DFT results

| formula | case | method | remark | result |
|---|---|---|---|---|
| reaction CO* → C* + O* on Ru/Si-terminated CsCl-type RuSi(110) precovered with 6.2 CO per nm² | slab cell with a surface area of 0.97 nm² | RPBE//rev-vdW-DF2 | the surface itself rearranges | activation energy from the adsorbed reactant 2.56 eV; reverse activation energy relative to the separately adsorbed products 1.78 eV; apparent activation barrier, referenced to the gas-phase reactant 1.81 eV; change in apparent activation energy relative to the clean surface, both measured from the gas phase -0.13 eV |
| non-crystalline SiO2 layer over a non-crystalline InGaZnO4 underlayer | In atom (bonded to 5 O at 1.98 to 2.42 Å; 4.8 Å from the defect's centre; 0.6 Å into the amorphous SiO2 from the interface) at an O vacancy with added S (charge +6; 2.8 Å into the amorphous InGaZnO4 from the interface) in a stack | r2SCAN ΔSCF on HSE06 geometries | atoms' shifts narrowly missed their lab check; one small model of the interface; includes a wider rearrangement of the stack; an unsure alignment; atoms move off their sites; the passivant doesn't stay bonded at the defect | defect-induced shift in the In 3d binding energy of the same atom 1.23 eV |
| amorphous InGaZnO_x (In/Ga/Zn molar ratio 5/1/3) | In atom (bonded to 4 O at 2.00 to 2.13 Å), sample 5, generated by quenching, no defect introduced | LAK on r2SCAN geometries | such values missed their lab check, which had only other elements; a learned potential made the glass | ¹¹⁵In nuclear quadrupole coupling constant (C_Q) 195 MHz |
| amorphous InGaO_x (In/Ga = 1/5) | O atom (bonded to 3 Ga; 3.31 Å from the defect) at an O vacancy with one H 4.1 Å away (charge +1; as H on metal; the missing O was bonded to 3 Ga; the metals nearest to the vacant site are Ga at 2.2 Å, Ga at 2.6 Å, Ga at 2.9 Å, Ga at 3.1 Å and Ga at 3.1 Å) | r²SCAN | not checked against measurements; a learned potential made the glass; without the cell's charged background, about 0.2 eV higher per unit of positive charge; with the core hole its sign may differ | O 1s XPS binding energy shift (initial-state approximation) referenced to the mean of all O sites in the defect-free film 0.86 eV; initial-state chemical shift of the O 1s XPS binding energy from the same atom's defect-free value -0.08 eV |